Calculated properties

| Compound | Symmetry | System | Functional | Remark | Result |
|---|---|---|---|---|---|
| AuSrP | Cmc2₁ | (100) slab, t_film = 12.0 Å | HSE12s | - | theoretical electronic band gap 1.0 eV |
| SnAg₂ | I4/mmm | (100) slab, t_film = 3.6 Å | PBEsol+D3 | doubtful | D(E) averaged from about 0.2 eV below to about 0.2 eV above EF 0.627 states/eV per atom |
| double perovskite CdBa₂TeO₆ | - | (110) slab, t_film = 8.8 Å | r2SCAN | - | ionization potential (IP) 5.9 eV |
| Ca₈As₅P | I4̄ | neutral native As interstitial (Asᵢ), 28-site supercell | MS-PBEl | - | D(E) averaged from about 0.4 eV below to about 0.4 eV above EF 0.224 states/eV per atom |